CsNa₂SSbSe₃ in Cm, No. 8 by r²SCAN => atomic volume 33 Å3/atom
Ba₃Hf₂PbO₉ (barium hafnium lead oxide) in P3̄m1, No. 164 by GGA-PBEsol => atomic volume 15 Å3/atom